First-principles data

[N12] CdHg6Te8Zn (Pm) (remark: doubtful: it includes the strain energy of another functional's geometry): energy of formation = -0.20 eV/atom
[DFT (LDA)] GaRu4Sc5 (P4/mmm) (remark: doubtful: it includes the strain energy of another functional's geometry): energy of formation = -0.57 eV/atom
[DFT (LDA)] HfFe5B2 (Immm) (remark: doubtful: it includes the strain energy of another functional's geometry): energy of formation = -0.37 eV/atom
[DFT (LDA)] Bi2Ge3O9 (P63/m) (remark: doubtful: it includes the strain energy of another functional's geometry): energy of formation = -1.79 eV/atom
[DFT-HSE06] Nb2O6Sc (P21/c) (remark: doubtful: it includes the strain energy of another functional's geometry): energy of formation = -2.96 eV/atom
[BEEF-vdW] Mg2Y3 (P4/mmm) (remark: doubtful: it includes the strain energy of another functional's geometry): energy of formation = -0.07 eV/atom
[DFT-HSE06] Ba2InPt4Sn (P-3m1) (remark: doubtful: it includes the strain energy of another functional's geometry): energy of formation = -0.82 eV/atom
[DFT-r2SCAN] TiV2 (P63/mmc): energy of formation = 0.08 eV/atom
[r2SCAN+D3(BJ)] Ga2GeO5 (Cmcm) (remark: doubtful: it includes the strain energy of another functional's geometry): energy of formation = -1.97 eV/atom
[DFT (LDA)] AsSiTe2Ti2 (P-4m2), two-dimensional crystal, 1 layer: energy of formation = -0.67 eV/atom
[DFT-r2SCAN] Al2HfO9Sr3 (P-3m1): energy of formation = -3.10 eV/atom
[MACE-MPA-0 (machine-learned potential)] Pb4S2SeTe (R-3m): energy of formation = -0.51 eV/atom
[DFT-r2SCAN] Cu2HfSe2S (P21/m): energy of formation = -0.92 eV/atom
[PET-OMat-S (machine-learned potential)] NbRb2Se8TaTl4 (P-42m): energy of formation = -0.78 eV/atom
[DFT-PBEsol] Pb3Se3SnTe (P4mm): energy of formation = -0.47 eV/atom
[DFT-PBEsol] H6Mg2Ru (Fm-3m): energy of formation = -0.40 eV/atom